First-principles data

amorphous In-Ga-Zn oxide (In:Ga:Zn = 2:1:2), In atom (bonded to 5 O; 3.91 Å from the defect) at interstitial H (charge -1; as H on metal; nearest metals Zn at 1.7 Å, Zn at 1.7 Å, In at 2.7 Å, In at 3.2 Å and Zn at 3.4 Å) by HSE06 on r²SCAN geometries (remark: such values missed their lab check, which had only other elements; a learned potential made the glass; usually not the lowest form at this charge) => ¹¹⁵In NMR quadrupolar coupling parameter C_Q 313 MHz
amorphous InGaZnO_x (In/Ga/Zn molar ratio 1/2/1), In atom (bonded to 6 O; 3.49 Å from the defect) at an O vacancy (charge +2; the missing O was bonded to 1 Ga and 3 Zn; nearest metals Zn at 2.2 Å, Zn at 2.4 Å, Ga at 2.7 Å, Zn at 2.9 Å and In at 3.5 Å) by HSE06 on r²SCAN geometries (remark: such values missed their lab check, which had only other elements; a learned potential made the glass) => ¹¹⁵In NMR quadrupolar coupling parameter C_Q -103 MHz